Computed values

formula  space group  case  theory  remark  result
TlLuO2  #166  -  PET-MAD-S 1.6+D3(BJ) (machine-learned potential)  -  volume per atom 16.0 A^3/atom
TaWS2Te2  Cm  +3% uniaxial strain along [010]  rev-vdW-DF2  -  electronic density of states near the Fermi level (within about 0.2 eV) 0.677 states/eV per atom; strain-induced change in total energy 8.485 meV atom⁻¹; stress along the uniaxial loading direction (positive for tension) 4.142 GPa
TiGeO4  #47  -  MACE-MPA-0 (machine-learned potential)  -  volume per atom 10.2 A^3/atom
Te4Se5  #1  P1 configuration, 67% heteroatomic pairs  DFT (PBE)  doubtful: it includes the strain energy of another functional's geometry  formation energy from the elements 0.02 eV per atom